DFT results

crystal & symmetry & method & enthalpy of formation [eV atom⁻¹] \\
\hline
Y2RuPt3Si4 & P-4m2 & r2SCAN+rVV10 & -1.16 \\